DFT results

Task: estimate the DFT (PBEsol) result for monoclinic Si$_{4}$CSn$_{3}$ (Cm, monoclinic).
Answer: mean nearest-neighbour distance of Sn 2.572 Å